An O atom (bonded to 4 In; 3.73 Å from the defect) at an O vacancy (charge +2; the missing O was bonded to 4 In; nearest metals In at 2.5 Å, In at 2.6 Å, In at 2.7 Å, In at 2.8 Å and Ga at 2.9 Å) in amorphous indium-gallium oxide (3:1 In:Ga) was studied in LAK on r²SCAN geometries (remark: such values missed their lab check; a learned potential made the glass), where its C_Q(¹⁷O) equals 2.20 MHz.